First-principles data

At the r2SCAN+D4 level, Sc3AsO6 (P-3) shows a magnetic moment per atom of 0.00 μB/atom. According to r²SCAN, Li2WO4 (P-1) has a magnetic moment per atom of 0.00 μB/atom. At the r2SCAN+rVV10 level, monoclinic ThTiGeO₆ (Cm, No. 8) shows a magnetic moment per atom of 0.00 μB/atom. At the optB86b-vdW level, rhombohedral GeSbTe₃ (R3m, No. 160) shows a magnetic moment per atom of 0.00 μB/atom. According to r²SCAN, trigonal Ba₃HfSb₂O₉ (P3m1, No. 156) has a magnetic moment per atom of 0.00 μB/atom. At the r²SCAN level, tetragonal NaBa₂Nb₃O₁₀ (I4̄m2, No. 119) shows a magnetic moment per atom of 0.00 μB/atom. According to r2SCAN+D4, Nb2O4(TeO3) (C2) has a magnetic moment per atom of 0.00 μB/atom. At the r2SCAN+rVV10 level, CsGeIBr2 (P212121) shows a magnetic moment per atom of 0.00 μB/atom. At the GGA-PBEsol level, YSeS (P4/nmm) shows a magnetic moment per atom of 0.00 μB/atom. According to r²SCAN, cubic Laves phase CaIr₂ has a magnetic moment per atom of 0.15 μB/atom. At the r2SCAN+rVV10 level, BeAs (P4/nmm) shows a magnetic moment per atom of 0.00 μB/atom. At the rev-vdW-DF2 level, trigonal Sc₂NCl₂ (P3̄m1, No. 164) shows a magnetic moment per atom of 0.00 μB/atom. At the r²SCAN level, hexagonal Lu₂ReTc₃ (P6₃/mmc, No. 194) shows a magnetic moment per atom of 0.00 μB/atom. According to r²SCAN, hexagonal Ba₂Al₂GeSi (P6̄m2, No. 187) has a magnetic moment per atom of 0.00 μB/atom. At the r2SCAN+rVV10 level, monoclinic K₅Ti₃O₆F₅ (P2₁/m, No. 11) shows a magnetic moment per atom of 0.00 μB/atom. At the LDA level, cubic Ca₂ZnH₆ (Fm3̄m, No. 225) shows a magnetic moment per atom of 0.00 μB/atom. According to r²SCAN, monoclinic LaBi₃O₄S₂ (C2/m, No. 12) has a magnetic moment per atom of 0.00 μB/atom. At the r²SCAN level, hexagonal Mg₂OsSi (P6₃/mmc, No. 194) shows a magnetic moment per atom of 0.00 μB/atom. At the r2SCAN+rVV10 level, orthorhombic Y₂Se₂S (Cmcm, No. 63) shows a magnetic moment per atom of 0.00 μB/atom. According to r²SCAN, trigonal Fe₂N (P3̄m1, No. 164) has a magnetic moment per atom of 0.00 μB/atom. In experiments on Fe2N (ζ, Pbcn), the saturation moment per atom is 0.033 μB (0 K). According to r²SCAN, Nb2N3 (Immm) has a magnetic moment per atom of 0.00 μB/atom. According to r2SCAN+rVV10, hexagonal SrAg₂ (P6/mmm, No. 191) has a magnetic moment per atom of 0.00 μB/atom. According to r²SCAN, tetragonal Li₂ZnSiO₄ (I4̄2m, No. 121) has a magnetic moment per atom of 0.00 μB/atom. According to r²SCAN, monoclinic Co₈S₉Cl₆₀ (P2, No. 3) has a magnetic moment per atom of 0.00 μB/atom.